{"compound": "Y6Bi2TeSe3", "space_group": "C2/m", "method": "r2SCAN+rVV10", "average QTAIM atomic volume of Y [Å3]": 16.8, "average QTAIM atomic volume of Bi [Å3]": 41.7, "average QTAIM atomic volume of Te [Å3]": 40.1, "average QTAIM atomic volume of Se [Å3]": 32.8}
{"compound": "YRh2Al", "space_group": "Fm-3m", "method": "DFT-r2SCAN", "average QTAIM atomic volume of Y [Å3]": 12.6, "average QTAIM atomic volume of Rh [Å3]": 21.8, "average QTAIM atomic volume of Al [Å3]": 9.8}
{"compound": "CuMgY", "space_group": "P-62m, hexagonal", "method": "DFT-r2SCAN", "average QTAIM atomic volume of Y [Å3]": 18.4, "average QTAIM atomic volume of Mg [Å3]": 9.2, "average QTAIM atomic volume of Cu [Å3]": 36.4}
{"compound": "B2CNi2Tb", "space_group": "I4/mmm, tetragonal", "method": "DFT-r2SCAN", "average QTAIM atomic volume of Tb [Å3]": 14.5, "average QTAIM atomic volume of Ni [Å3]": 11.8, "average QTAIM atomic volume of B [Å3]": 6.5, "average QTAIM atomic volume of C [Å3]": 13.6}
{"compound": "C4Sc3V", "space_group": "Immm, orthorhombic", "method": "DFT-r2SCAN", "average QTAIM atomic volume of Sc [Å3]": 9.8, "average QTAIM atomic volume of V [Å3]": 12.1, "average QTAIM atomic volume of C [Å3]": 12.9}
{"compound": "Au2HfRh", "space_group": "P4/nmm, tetragonal", "method": "DFT-r2SCAN", "average QTAIM atomic volume of Hf [Å3]": 12.6, "average QTAIM atomic volume of Rh [Å3]": 16.9, "average QTAIM atomic volume of Au [Å3]": 19.4}
{"compound": "FMnO", "space_group": "Pm, monoclinic", "method": "r2SCAN+U", "average QTAIM atomic volume of Mn [Å3]": 8.0, "average QTAIM atomic volume of O [Å3]": 13.0, "average QTAIM atomic volume of F [Å3]": 12.4}
{"compound": "MgWPt6", "space_group": "Fm-3m", "method": "DFT-r2SCAN", "average QTAIM atomic volume of Mg [Å3]": 4.9, "average QTAIM atomic volume of W [Å3]": 12.9, "average QTAIM atomic volume of Pt [Å3]": 17.2}
{"compound": "ScNi4Cd", "space_group": "F-43m", "method": "DFT-r2SCAN", "average QTAIM atomic volume of Sc [Å3]": 10.3, "average QTAIM atomic volume of Ni [Å3]": 13.1, "average QTAIM atomic volume of Cd [Å3]": 16.6}
{"compound": "HfZn2Al3", "space_group": "Cmmm", "method": "DFT-r2SCAN", "average QTAIM atomic volume of Hf [Å3]": 16.5, "average QTAIM atomic volume of Zn [Å3]": 16.7, "average QTAIM atomic volume of Al [Å3]": 15.4}
{"compound": "CP2S3Sc6", "space_group": "C2/m, monoclinic", "method": "DFT-r2SCAN", "average QTAIM atomic volume of Sc [Å3]": 10.4, "average QTAIM atomic volume of C [Å3]": 19.4, "average QTAIM atomic volume of P [Å3]": 25.8, "average QTAIM atomic volume of S [Å3]": 25.0}
{"compound": "AlPtRhSc", "space_group": "F-43m, cubic", "method": "DFT-r2SCAN", "average QTAIM atomic volume of Sc [Å3]": 9.2, "average QTAIM atomic volume of Rh [Å3]": 20.7, "average QTAIM atomic volume of Pt [Å3]": 24.7, "average QTAIM atomic volume of Al [Å3]": 6.9}
{"compound": "GaPdSrZn2", "space_group": "Imm2, orthorhombic", "method": "DFT-r2SCAN", "average QTAIM atomic volume of Sr [Å3]": 19.0, "average QTAIM atomic volume of Pd [Å3]": 23.4, "average QTAIM atomic volume of Zn [Å3]": 18.7, "average QTAIM atomic volume of Ga [Å3]": 20.5}
{"compound": "H6KNa2Rh", "space_group": "P-3m1, trigonal", "method": "DFT-r2SCAN", "average QTAIM atomic volume of K [Å3]": 22.7, "average QTAIM atomic volume of Na [Å3]": 10.0, "average QTAIM atomic volume of Rh [Å3]": 18.6, "average QTAIM atomic volume of H [Å3]": 11.9}
{"compound": "cerium(IV) molybdate", "space_group": "P-3m1, trigonal", "method": "r2SCAN+rVV10", "average QTAIM atomic volume of Ce [Å3]": 16.2, "average QTAIM atomic volume of Mo [Å3]": 10.8, "average QTAIM atomic volume of O [Å3]": 15.9}
{"compound": "AsF4KO", "space_group": "P21/c, monoclinic", "method": "DFT-r2SCAN", "average QTAIM atomic volume of K [Å3]": 19.3, "average QTAIM atomic volume of As [Å3]": 5.4, "average QTAIM atomic volume of O [Å3]": 14.6, "average QTAIM atomic volume of F [Å3]": 15.0}